First-principles data

| Formula | Space group | Case | Functional | Theoretical minimum direct band gap [eV] |
|---|---|---|---|---|
| tetragonal Ba2Ag2SeTeF2 | P4mm | under biaxial strain of -1.5% in the (100) plane | WC | 1.151 |